{"compound": "pristine Ru(0001)", "system": "surface Ru atom (bonded to 9 Ru, and to F of the adsorbate; level with the adsorbate-free surface's top heavy atom; one of 2 alike) beside intact adsorbed SF4, adsorbed at a surface density of 0.99 × 10¹⁴ per cm²", "method": "r2SCAN ΔSCF on r2SCAN+rVV10 geometries", "remark": "its lab check passed, but had no case like this; at best metastable, as a reacted form is lower", "Ru 3d5/2 BE (vs. E_F, one-point calibration to experiment) [eV]": 279.79, "Ru 3d5/2 core-level shift with respect to the substrate line [eV]": -0.20, "initial-state part of BE(Ru 3d5/2) − BE(substrate Ru 3d5/2) [eV]": -0.14, "Ru 3d5/2 core-level shift from the substrate line (final-state part only) [eV]": -0.06}